First-principles data

orthorhombic ZrSi₂C₃ (Imm2, orthorhombic)
functional: PBEsol
remark: without LO-TO splitting
ω_max(Γ): 790 1/cm

hexagonal ScTe (P6₃/mmc, hexagonal), +1.6% isotropic strain within the (0001) plane
functional: PET-OMat-S (machine-learned potential)
remark: without LO-TO splitting
ω_max(Γ): 207 1/cm